When Br trapped at a vacancy of Si in RuSi [Pm-3m] (Br next to 8 Ru and 6 Si) is calculated with DFT (r2SCAN), the net Bader charge of bromine is -0.28 e and the volume of the Br atom's Bader basin is 14.2 Å^3.
We ran LDA on r²SCAN+rVV10 geometries on an isolated TiO2(101) slab of 6 cation layers cleaved from bulk anatase (I41/amd) (1 Ce (on Ti) per 39 Å² 2×1 cell, clean faces, dopants in the first cation layer) (remark: not checked against measurements) and found that its solution energy (taking up fluorite CeO2 and giving off rutile TiO2) is 1.017 eV per Ce and its vacuum-level offset of the doped film minus that of the undoped film (dopant-side face relative to the opposite face) is -1.40 eV.
When the gas-phase reaction W(OH)2Cl4 + H2O → W(OH)3Cl3 + HCl is calculated with r²SCAN-D4//ωB97X-D3(BJ) (remark: the same calculation in ωB97M-V missed its lab check on activation energies), the activation enthalpy ΔH‡ at 298 K for the singlet pathway from isolated reactants is 54.1 kJ/mol.
We ran rev-vdW-DF2 on the band of the symmetric C-H stretch of CH3 bonded to Pt (3 modes per cell) at the reacting site after the step Pt(MeCp)Me3 → C9H15Pt* + H* (Pt(MeCp)Me3 dissociates at a C-H bond of the ring's methyl) on Ru(0001) with a (2×2) O adlayer at quarter-monolayer coverage in hcp hollows (1.0 nm² supercell) (remark: not checked against measurements; the product may have lower forms) and found that its infrared intensity per cell for polarization perpendicular to the surface is 26 km/mol.
We ran r²SCAN+rVV10 on an adsorbed 6-atom Rh cluster on hydroxylated monoclinic-phase HfO2(-111) carrying 2.3 terminal and 2.3 bridging OH per nm² (unreacted with the surface) (remark: this method missed its lab check) and found that its flat-lying to heaped or upright conversion energy is -1.76 eV.
When gaseous Sn(OH)(iPr-amd) (name: (N,N'-diisopropylacetamidinato)(hydroxo)tin) is calculated with B2GP-PLYP-D3(BJ)//ωB97X-D3(BJ) (remark: not checked against measurements; the ion is at best metastable; a dipole-bound anion wouldn't show in this basis), the EA_ad is -0.07 eV.
We ran r²SCAN+rVV10 on SiH2(NEt2)2 adsorbed on chlorinated rutile TiO2(110), with 2.6 terminal Cl and 2.6 bridging Cl per nm² (coverage 0.44 per nm², reacted: its Si on 1 O, rearranged, and in the adsorbate 1 Si-H bond opened and 1 N-H bond formed) (remark: not checked against measurements; depends on the slab's thickness; other products may be lower) and found that its reactive chemisorption energy, gas-phase reference (negative = exothermic) is -3.03 eV.
We ran LAK on r²SCAN geometries on a Zn atom (bonded to 4 O; 3.97 Å from the defect) at interstitial H (charge -1; as a hydroxyl; nearest metals Ga at 2.5 Å, Zn at 2.7 Å, Ga at 2.8 Å, Zn at 2.9 Å and In at 2.9 Å) in amorphous phase of In-Ga-Zn-O with 1:3:6 cation stoichiometry (remark: such values missed their lab check; a learned potential made the glass; metals trap two of the electrons, and in HSE06 such forms are almost never as stable as charge +1; includes a lasting rearrangement of the glass; the sign means little, as η is near 1) and found that its C_Q(⁶⁷Zn) is -10.1 MHz.
When an extra F atom at the dangling bond of a C atom bound to three Si atoms near the interface in model 2 of SiO2 on the (0001) and (000-1) faces of 4H-SiC (0.9 Å deep in 4H-SiC, interface 2, C-face (000-1) 4H-SiC/SiO2) is calculated with DFT (r2SCAN) (remark: one site in one model; shallow levels aren't counted; a lower structure may be missing), the equilibrium defect charge for any Fermi-level position in the band gap of 4H-SiC is 0.00 e.
When zinc blende ZnO with Na on 8.33% of the cation sites and In on 8.33% of the cation sites (stress-free, one quasi-random Zn40Na4In4O48 cell) is calculated with DFT (LDA) (remark: not checked against measurements), the energy relative to the wurtzite phase is 10.9 meV per formula unit.
We ran DFT (r2SCAN) on a defect pair of a substitutional Sc impurity at the Si site and a substitutional P impurity at the Si site (Sc_Si–P_Si) in 4H-SiC (4H polytype, charge +1, C1 symmetry, atom: the defect's P, with 4 C as neighbours) and found that its largest principal self-force constant with all other atoms frozen is 34.6 eV/Å², its on-site IFC (intermediate axis, other atoms fixed) is 29.5 eV/Å² and its on-site force constant along the softest direction (all other atoms fixed) is 29.0 eV/Å².
When AlP [F-43m, no. 216] (tensile axis ∥ [111], all other σij = 0) is calculated with DFT-PBEsol, the tensile stress (true) at 15% extension is 17.1 GPa, the tensile stress (true) at 17.5% extension is 17.7 GPa, the tensile stress (true) at 20% extension is 17.5 GPa and the tensile stress (true) at 22.5% extension is 16.2 GPa.
We ran harmonic transition-state theory on r²SCAN+rVV10//rev-vdW-DF2 on the reaction Al(CH3)3Br* → Al(CH3)3* + Br* on Al-terminated Al3Ta(110) precovered with 8.6 C per nm² (1.4 nm² cell) (remark: the same calculation in rev-vdW-DF2 missed its lab check on clean surfaces' barriers; the surface itself rearranges; the layer rearranges into a lower form than its reference; the layer has a lower arrangement that the search missed; counts from the reactant's rearranged layer; may include a further rebuilding of the surface) and found that its 200 °C forward rate constant, log10(k/s⁻¹) is 5.8, its 300 °C forward rate constant, log10(k/s⁻¹) is 7.2 and its 400 °C forward rate constant, log10(k/s⁻¹) is 8.2.
We ran DFT (r2SCAN) on Li-doped CdTe (F-43m, 9.0×10²⁰ cm⁻³, 6.25% of Cd sites substituted) (neutral dopant repeated periodically, cell clamped at the dopant-free r2SCAN+rVV10 lattice, SO coupling ignored) (remark: not checked against measurements) and found that its EV − EF is 0.185 eV and its E_CBM − EF is 1.535 eV.
We ran DFT (r2SCAN) on an O vacancy near the interface of Al2SiO5 on GaN(0001) (3.3 Å into the amorphous Al2SiO5 from interface 2, the N face, (000-1), of GaN against Al2SiO5, at a site bonded to 1 Al + 1 Si) (remark: one site in one model; a metastable level in HSE06; a nearby site is lower; a lower state of another sort isn't counted; the same calculation in HSE06 missed its lab check) and found that its thermodynamic charge-state transition energy (+1/0) from the valence band top of GaN is 1.34 eV.
When a Zn atom (bonded to 4 O; 2.22 Å from the defect) at an O vacancy (charge +2; the missing O was bonded to 2 Ga and 1 Zn; nearest metals Zn at 2.2 Å, Ga at 2.4 Å, Ga at 2.9 Å, Zn at 3.3 Å and Ga at 3.3 Å) in a-GaZnO (Ga:Zn = 5:1) is calculated with DFT (r2SCAN) (remark: such values missed their lab check; a learned potential made the glass; includes a lasting rearrangement of the glass), the C_Q(⁶⁷Zn) is 17.4 MHz and the asymmetry parameter η of the electric field gradient tensor is 0.65.
We ran RPBE//rev-vdW-DF2 on the reaction Pt(acac)2(g) + 4 chd(g) → Pt(s) + 2 Hacac(g) + 4 C6H6(g) + 3 H2(g) (Hacac: acetylacetone (enol), acac: acetylacetonate, chd: 1,3-cyclohexadiene) (remark: this method missed its lab check, putting depositions too far uphill) and found that its ΔEel for the reaction is -2.58 eV, its reaction Gibbs energy at 200 °C with all gaseous species at partial pressures of 1 bar is -5.69 eV, its reaction Gibbs energy at 300 °C with all gaseous species at partial pressures of 1 bar is -6.20 eV and its reaction Gibbs energy at 400 °C with all gaseous species at partial pressures of 1 bar is -6.71 eV.
When the ligand transfer F* + AlCl(CH3)2 → Cl* + AlF(CH3)2, which hands Cl to a top Sn atom (originally bonded to 6 F) on SnF4 (001) (surface unit cell of 1.65 nm²) is calculated with transition-state theory on rev-vdW-DF2//r²SCAN+rVV10 (remark: r2SCAN+rVV10 missed its lab check on barriers; a higher saddle may lie on the way; the products lie above the transition state), the log10 of the rate coefficient in s⁻¹ for crossing the activation barrier from the adsorbed state, 150 °C is 8.4, the log10 of the rate coefficient in s⁻¹ for crossing the activation barrier from the adsorbed state, 250 °C is 9.2 and the log10 of the rate coefficient in s⁻¹ for crossing the activation barrier from the adsorbed state, 350 °C is 9.7.
When a Ga vacancy with added 2 H near the interface of Si3N4 on the polar faces of Al0.25Ga0.75N (within Al0.25Ga0.75N at 3.2 Å from interface 1, formed by Si3N4 and the metal-polar (0001) surface of Al0.25Ga0.75N) is calculated with DFT (r2SCAN) (remark: one site in one model; not checked against measurements), the binding energy (positive if bound) relative to 2 separate atoms of interstitial H 5.8 Å into the Al0.25Ga0.75N (Fermi level at mid-gap of Al0.25Ga0.75N) is 5.54 eV and the binding energy (positive if bound) relative to 2 separate atoms of interstitial H 5.8 Å into the Al0.25Ga0.75N (Fermi level at the CBM of Al0.25Ga0.75N) is 4.96 eV.
We ran LDA + Kubo-Greenwood on PBEsol geometries on randomly distributed substitutional In on Rh sites in Rh [Fm-3m, no. 225] (concentration of 12.0 per 100 host sites, no thermal vibrations, isotropic average) and found that its ρ_res is 41.8 μΩ-cm and its ρ_res/c (c = defect concentration) is 3.5 μΩ cm per % of sites.
When the reaction WH2Cp2* + O* → WH2(cyclo[CCHCHCHCH])(Cp)* + OH* on W(110) is calculated with RPBE//rev-vdW-DF2 (remark: an adsorbate's ring lies on the surface, and has nearly left its metal), the activation energy relative to the separately adsorbed reactants is 1.60 eV.
When Hf0.5Zr0.5O2 (polar orthorhombic Pca2₁) doped with Ba on 3.12% of the cation sublattice and charge-balanced by vacancies on 1.56% of O sites (coherent with the (001) plane of the polar phase at +3% biaxial strain, in its own most stable orientation, one SQS supercell (Zr16Hf15BaO63)) is calculated with HSE06 on r²SCAN+rVV10 geometries (remark: not checked against measurements), the theoretical electronic band gap (counting any defect levels) is 5.41 eV.
We ran HISS on H_O (one H on an O site) in amorphous SnO2 (mean over sites, Fermi level at the conduction band minimum, against ½O2 and ½H2) (remark: a learned potential made the glass; not checked against measurements; some of its traps are shallow in r2SCAN, and may ionise in a larger cell; at some sites another trap is over 1 eV lower) and found that its E^f (q = -1) is 4.30 eV.
When an O atom (bonded to 3 Ga at 1.86 to 2.01 Å) in a-InGaO (In:Ga = 1:5) (no defects, quench #7) is calculated with HSE06 on r²SCAN geometries (remark: such values missed their lab check; a learned potential made the glass), the ¹⁷O quadrupolar coupling constant C_Q is 6.75 MHz.